Calculated properties

crystal & space group & system & method & result \\
\hline
OsRbCsO4 & I-4 & Ba at the Rb position (Ba_{Rb}), 1 in 4 & HSE & theoretical maximum gap around the Fermi energy 2.248 eV; theoretical HOMO-LUMO energy gap ΔEHL 0.141 eV; net spin magnetisation per cell 1 Bohr magnetons; largest single-site spin moment (m_max) 0.173 Bohr magnetons \\
Pb4MgSe5 & C2/m & - & HSE & theoretical band gap Eg 1.04 eV \\